PbBeGeO4 (space group Cm, #8) by r²SCAN => enthalpy of formation -2.0 eV per atom
Sc4Hf3O12 (space group P1, #1) by r²SCAN => energy offset between the first and second valence bands 0.00 eV
ZnInSn2 (space group P4/mmm, #123) by r²SCAN => DOS(E_F) 0.47 per eV per atom
ScMnZn11 (space group C2/m, #12) by r²SCAN => EFG V_zz (Sc) -1.70 ×10²¹ V/m², EFG asymmetry parameter η at the Sc site 0.67, abs(C_Q) for Sc 9.06 MHz, frequency of the uppermost Sc NQR line 1.85 MHz, EFG V_zz (Mn) -1.52 ×10²¹ V/m², EFG asymmetry parameter η at the Mn site 0.57
Ag6AmF12 (space group P-1, #2) by r²SCAN => average Bader volume of Ag 18.6 Å3, average Bader volume of Am 16.3 Å3, average Bader volume of F 14.3 Å3
Y2Cu3Ga5 (space group Ibam, #72) by r²SCAN => unscreened Drude plasma frequency ħω_p 4.87 eV, minimum unscreened plasma energy over polarizations 4.64 eV, first (lowest) plasmon energy 14.22 eV, α_s (opaque sample) 39 %, luminous transmittance of a 10 nm thick film 26 %, width of the hyperbolic region 0.00 eV
Zn3Mn3(AsO4)4 (space group P21/c) by r2SCAN+U => electron occupation of the 3d subshell per zinc atom 9.9, band center ε_3d − E_VBM of occupied Zn states -5.13 eV, electron occupation of the 3d subshell per manganese atom 5.2, band center ε_3d − E_VBM of occupied Mn states -2.51 eV, electron occupation of the 4s subshell per arsenic atom 0.5, band center ε_4s − E_VBM of occupied As states -9.77 eV
Ti4RhC2Se (space group P-6m2, #187) by r²SCAN => electron occupation of the 3d subshell per titanium atom 2.8, occupied Ti 3d band center relative to the Fermi level -2.84 eV, electron occupation of the 4d subshell per rhodium atom 8.4, occupied Rh 4d band center relative to the Fermi level -2.69 eV, electron occupation of the 2p subshell per carbon atom 3.4, occupied C 2p band center relative to the Fermi level -3.64 eV